Computed values

L10 MnPd by DFT-PBEsol (remark: doubtful: the run may have ended in a false, metastable or unconverged electronic or spin state) → density of electronic states g(E) within roughly 0.4 eV on either side of the Fermi level 0.484 states/eV per atom
CrMo3N4 (space group P63mc), at 5 GPa by DFT-r2SCAN → density of electronic states g(E) within roughly 0.4 eV on either side of the Fermi level 0.425 states/eV per atom
Mn2PtZn (space group P4/mmm) by DFT-r2SCAN → density of electronic states g(E) within roughly 0.4 eV on either side of the Fermi level 0.454 states/eV per atom, largest local magnetic moment (spin contribution) 4.072 μ_B
WMo2ReS8 (space group Pmm2), -2.4% uniaxial deformation along [010] by DFT-PBE → density of electronic states g(E) within roughly 0.4 eV on either side of the Fermi level 0.244 states/eV per atom